Task: estimate the hybrid DFT (HSE06) result for triclinic Na₂La₄Ta₂S₁₁O (P1) (P = 4.5 GPa).
Answer: calculated minimum direct energy gap 2.290 eV

Q: What does hybrid DFT (HSE06) give for tetragonal CuAgB₂S₄ (I4̄) (+1.2% (100) biaxial strain)?
A: The volume per atom is 15.4 Å³/atom.

Q: What does TASK give for monoclinic Sn₃S₂Se₄ (Cm) (+0.5% (001) biaxial strain)?
A: The calculated minimum direct energy gap is 1.513 eV.

Q: What does MACE-MPA-0 (machine-learned potential) give for HfCr2SiC4 (P3m1)?
A: The lowest ω_opt(Γ) (< 0 if imaginary) is 90.02 cm^-1.

Q: What does DFT-PBEsol give for Mo2Sn3Ge (Fmm2)?
A: The enthalpy of formation is -0.03 eV atom⁻¹.

Q: What does r2SCAN-L give for orthorhombic Ca₃Mn₂O₅ (Immm)?
A: The net magnetic moment μ is 0.66 μB per atom.

Q: What does MACE-MPA-0 (machine-learned potential) give for tetragonal ZrRu₄Ga₃ (P4/mmm)?
A: The enthalpy of formation is -0.44 eV atom⁻¹.

Task: estimate the DFT-PBEsol result for hexagonal Cu₃C (P6₃22).
Answer: near-Fermi-level density of states (DOS, window half-width ≈ 0.2 eV) 0.659 states/eV per atom, VRH shear modulus G 16.37 GPa, VRH Young's modulus 47.38 GPa, elastic stiffness constant C11 190.8 GPa, elastic stiffness constant C12 163.0 GPa and elastic stiffness constant C13 128.4 GPa

Task: estimate the mBEEF result for rhombohedral MgCd₂InPd₆Si₂ (R3m).
Answer: volume per atom 16.1 Å³/atom

Task: estimate the r2SCAN+rVV10 result for trigonal Sn₂GeS₅Se (P3m1) (lattice fixed to that of Sn₂PtS₅Se).
Answer: ⟨d_NN⟩ 2.548 Å and mean Ge-site bond distance (CN = 6) 2.481 Å

Task: estimate the MACE-MPA-0 (machine-learned potential) result for orthorhombic MgY₂O₄ (Cmcm).
Answer: volume per atom 13.5 Å³/atom

Task: estimate the hybrid DFT (HSE06) result for monoclinic MgZn₄HgO₆ (C2) (remark: doubtful: the cell and its end members may not have kept one structure).
Answer: alloy formation enthalpy from the C2/m parent compounds Mg₅HgO₆ and Zn₅HgO₆ -0.914 meV per atom